{"formula": "RuCo2Si6", "sg": "#164", "xc": "DFT-LDA", "remark": "doubtful: it includes the strain energy of another functional's geometry", "formation energy [eV atom⁻¹]": -0.5}
{"formula": "Lu2TaNbO8", "sg": "P2", "xc": "r²SCAN", "formation energy [eV atom⁻¹]": -3.5}